DFT results

formula; symmetry; method; worst-axis resistivity scaling figure of merit ρ_0 × λ [×10⁻¹⁶ Ω m²]
Cr2RhIr; Cmmm; r2SCAN; 9.00
Zr2Au2Ga3; Cmcm; r2SCAN; 30.0